PET-OMAD-S (machine-learned potential) gives Au3Y4Zn [P4/mmm, no. 123] (ε_biax = -3% in the (001) plane) an atomic volume of 21.6 A^3/atom.
r2SCAN+D3(BJ) gives NbW3S7Se [P3m1] an atomic volume of 18.5 A^3/atom.
rev-vdW-DF2 predicts that PtMo2Se2Te4 [P-6m2] (+1% biaxial strain in the (0001) plane) has an atomic volume of 25.4 A^3/atom.
r²SCAN predicts that TaCo2Al [Fm-3m] (+1% biaxial strain in the (001) plane) has an atomic volume of 13.1 A^3/atom.
PET-OMAD-S (machine-learned potential) gives HgLi2Se4Si [Aem2, no. 39] an atomic volume of 23.9 A^3/atom.
PET-OMat-S (machine-learned potential) predicts that AsCCr4Zn2 [P-3m1, no. 164] has an atomic volume of 12.3 A^3/atom.
r2SCAN+D4 predicts that SeTe [C2/m] has an atomic volume of 30.4 A^3/atom.
r²SCAN predicts that Pb3S6Te2Zn5 [P3m1, no. 156] has an atomic volume of 26.8 A^3/atom.
GGA-PBEsol gives Al2Ni [C2/m, no. 12] (ε_biax = +1.5% in the (100) plane) an atomic volume of 13.6 A^3/atom.
PET-OMat-S (machine-learned potential) predicts that AsIn2N8PZn4 [Pm, no. 6] has an atomic volume of 12.3 A^3/atom.
GGA-PBEsol gives CNb3Pb [Cmcm, no. 63] an atomic volume of 16.6 A^3/atom.
r²SCAN gives Pt2Cu3Al5 [P4/mmm] (+2.4% uniaxial strain along [110]) an atomic volume of 13.7 A^3/atom.